First-principles data

## Ti2Rh6B (Fm-3m), r2SCAN structure
r²SCAN + Boltzmann transport with a constant mean free path results
remark: this method missed its lab check; the bands' parts of the mean Hall coefficient nearly cancel, so unequal scattering could change even its sign
apparent carrier density from the size of the mean Hall coefficient at 295 K: 39.2 ×10²² cm⁻³
Hall mobility at 295 K per nm of mean free path: 0.146 cm²/(V s)

## a-InGaZnO4 (cooling rate 3 K/ps), O atom (of those within 4 Å) whose 1s level changes most at an O vacancy (charge +2)
LAK with a full core hole on r²SCAN geometries results
remark: such values missed their lab check; a learned potential made the glass; some sites aren't minima in HSE06; some sites include a lasting rearrangement of the glass
onset of the O K-edge absorption (where the cross-section reaches 0.25 Mb, with 1 eV broadening, calibrated to ZnO's measured peak, mean over 16 sites): 531.74 eV
onset of the O K-edge absorption (where the cross-section reaches 0.25 Mb, with 1 eV broadening, calibrated to ZnO's measured peak, lowest of 16 sites): 530.70 eV
onset of the O K-edge absorption (where the cross-section reaches 0.25 Mb, with 1 eV broadening, calibrated to ZnO's measured peak, highest of 16 sites): 532.42 eV
scatter (1σ) of the onset of the O K-edge absorption (over 16 sites): 0.57 eV
centroid of the O K-edge absorption (over 528 to 548 eV, with 1 eV broadening, calibrated to ZnO's measured peak, mean over 16 sites): 538.41 eV
centroid of the O K-edge absorption (over 528 to 548 eV, with 1 eV broadening, calibrated to ZnO's measured peak, lowest of 16 sites): 537.76 eV

## rutile polymorph of TiO2, (100) film clamped to the lattice of IrO2, space group Pnn2, the ideal rutile cell's axes
r²SCAN+rVV10 results
remark: not checked against measurements
lattice constant a: 4.526 Å
lattice constant b: 4.474 Å
lattice constant c: 3.161 Å
volume per formula unit: 32.00 Å³

## vacuum-separated ZrO2 (001) slab containing 4 cation planes and constructed from the non-centrosymmetric orthorhombic structure (space group Pca2_1), polar axis c, in-plane lattice relaxed, with areas as cut, bare, faces named by its polarization as cut
r²SCAN+rVV10 results
remark: not checked against measurements; the film left that phase as it relaxed, and what it became depends on the search
mean bond length in cation layer 1 (counted from the polarization's positive face): 2.073 Å
mean bond length in cation layer 2 (counted from the polarization's positive face): 2.117 Å
mean bond length in cation layer 3 (counted from the polarization's positive face): 2.117 Å
mean bond length in cation layer 4 (counted from the polarization's positive face): 2.073 Å